Calculated properties

substitutional fluorine impurity (F_O) in amorphous In-Ga-Zn-O of composition In:Ga:Zn = 2:3:1, at an O site originally bonded to Ga at 1.91 Å, Zn at 1.95 Å, Zn at 1.98 Å, In at 2.20 Å | HSE06 (relaxed in HSE06) (remark: a learned potential made the glass; not checked against measurements; one site in one model; one of its charges may have a lower form; the ion has left its site, so it's more like an interstitial near a neutral vacancy; a lower form of another sort isn't counted) | E_CBM - E(+/-): -0.45 eV
rutile TiO2 [P42/mnm], Er on Ti's site | DD-RSH-CAM (remark: this method missed its lab check; 4f levels left out) | E_CBM - E(+/-): 3.19 eV